Simulation summary

Crystal & Symmetry & System & Method & Remark & ΔEf [eV/atom] & measured \\
\hline
LaYMg2Cd4 & P4/mmm & - & GAM & - & -0.20 & - \\
Ti3TaIn2 & P4/mmm & - & rVV10 & doubtful: it includes the strain energy of another functional's geometry & -0.09 & - \\
YAg2Al & Fm-3m & - & r2SCAN+rVV10 & doubtful: it includes the strain energy of another functional's geometry & -0.35 & - \\
dilanthanum trisulfide & Fddd & - & HSE & - & -2.34 & La2S3 (phase not stated): formation enthalpy -306.8 kcal/mol (298 K) \\
SnHfSe3 & P21/m & two-dimensional crystal, 1 ML & rVV10 & - & -0.82 & - \\
ordered In0.1Ga0.1Al0.8N & P4/m & - & r²SCAN & - & -1.13 & - \\
Ta4CoP & P4/mcc & - & SevenNet-l3i5 (machine-learned potential) & - & -0.49 & - \\
Al4SeS3Te2 & Cm & - & PET-OMAD-S+D3(BJ) (machine-learned potential) & - & -0.81 & - \\
YScSe2 & R3m & - & r2SCAN+SOC & doubtful: it includes the strain energy of another functional's geometry & -1.93 & - \\
ordered Sc2In0.5Ga0.5N & P-6m2 & - & DFT-LDA & doubtful: it includes the strain energy of another functional's geometry & -1.48 & - \\
YScN2 & Pmmm & - & DFT-LDA & doubtful: it includes the strain energy of another functional's geometry & -2.12 & - \\
Ti3VN2 & Imma & - & PET-OMAD-S (machine-learned potential) & - & -1.39 & - \\
Nb2TaV2Al & C2/m & - & WC & doubtful: it includes the strain energy of another functional's geometry & -0.06 & - \\
AlTiTaO6 & P42nm & - & r²SCAN & - & -3.27 & - \\
Ca2PtO4 & Pbam & - & SCAN+rVV10 & doubtful: it includes the strain energy of another functional's geometry & -2.34 & - \\
Sn2PtSe6 & P-31m & two-dimensional crystal, 1 ML & rVV10 & - & -0.24 & - \\
Pd6Au2Ag & C2/m & - & SevenNet-l3i5 (machine-learned potential) & - & -0.08 & - \\
Sc3Hf3MnTe2 & P-62m & - & r2SCAN+rVV10 & doubtful & -0.62 & - \\
Ta2Fe3Ga & P63/mmc & - & r2SCAN+rVV10 & doubtful: it includes the strain energy of another functional's geometry & -0.21 & - \\
Ni3Pd3InSn & Pm & - & MACE-MPA-0 (machine-learned potential) & - & -0.26 & - \\
Mg3PdIn & C2/m & - & r²SCAN & - & -0.37 & - \\
NbRhNi2 & Pmmn & - & HSE & doubtful: it includes the strain energy of another functional's geometry & -0.38 & - \\
ScCu5 & F-43m & - & OFR2 & doubtful: it includes the strain energy of another functional's geometry & -0.17 & - \\
Li2TeCl6 & P-31m & two-dimensional crystal, 1 ML & vdW-DF3-opt1 & doubtful: it includes the strain energy of another functional's geometry & -1.30 & - \\
YSc2Ti3Pt3 & Amm2 & - & mBEEF & doubtful: it includes the strain energy of another functional's geometry & -0.95 & - \\
La2PdO2 & I4/mmm & - & MACE-MPA-0 (machine-learned potential) & - & -2.61 & - \\
PbSnSe2 & P4/nmm & - & HSE & doubtful: it includes the strain energy of another functional's geometry & -0.49 & - \\
Ta2Cr2MoFe & C2/m & - & MS1 & doubtful: it includes the strain energy of another functional's geometry & 0.07 & - \\
ordered SnSi0.5Ge0.5Te3 & P31m & - & rMS-RPBEl & doubtful: it includes the strain energy of another functional's geometry & -0.13 & - \\
RuIrNi2Al4 & R-3m & - & HSE & doubtful: it includes the strain energy of another functional's geometry & -0.85 & - \\
yttrium oxyorthogermanate & C2/c & - & HSE & - & -3.06 & - \\
Hf2TaS3Te3 & Cm & two-dimensional crystal, 1 ML & PET-OMat-S (machine-learned potential) & doubtful: it includes the strain energy of another functional's geometry & -1.02 & - \\